First-principles data

We ran PBEsol on 4H-ZnS (started as P63mc (form 2)) and found that its energy per atom referenced to form 1 in space group P63mc is 0.54 meV per atom.
We ran PET-MAD-S 1.6 (machine-learned potential) on 3C-SiC and found that its energy per atom referenced to form 1 in space group P63mc is -4.83 meV per atom.
We ran PBEsol on ZrC [P63mc, No. 186] (started as P63mc (form 2)) and found that its energy per atom referenced to form 1 in space group P63mc is 10.09 meV per atom.